Formula; Symmetry; System; Functional; Remark; Result
PtSnS3Se; Ima2; neutral Sn_i, 24-site supercell, all Δμ = 0 relative to the elemental phases; revTPSS; doubtful: it includes the strain energy of another functional's geometry; ΔEf 0.31 eV
TiSi; -; (010) film, about 12 Å thick; DFT-PBE; -; electron work function 3.60 eV
CoNiB2; P21/m; (001) surface, 16.0 Å film; SevenNet-l3i5 (machine-learned potential); -; surface energy γ 2.02 J/m^2
Ge5SiP6; Cm; sheet, 1 layer; PBE0@PBE; -; E_vac − E_CBM 3.32 eV
β-SbO2; C2/c; (001) surface, 9.1 Å film; DFT (LDA); -; electron work function 5.69 eV
Ga4GeS8(110) slab; C2/m; d_slab = 3.5 Å; DFT-PBE; doubtful: the cells may differ in a second way, such as a distortion that only some of them made, so their differences needn't come from the stated change; ionization energy 6.36 eV
InCsTe3; P21/c; -; DFT-PBEsol; -; "a 7.888 Å; lattice constant c 7.836 Å; calculated density 5.211 g cm⁻³; average nearest-neighbour interatomic distance 2.996 Å; cell angle beta (conventional cell) 96.79 deg; minimum interatomic distance 2.779 Å"
Pt3PdGe2Si2; Pm; Ga substituting for Ge (site 2 of 2), 25% Ga; DFT-r2SCAN; -; "a 5.658 Å; b-axis lattice constant 3.620 Å; lattice constant c 6.107 Å; average nearest-neighbor distance at the 8-coordinate dopant site 2.651 Å; change in average atomic volume -0.616 %"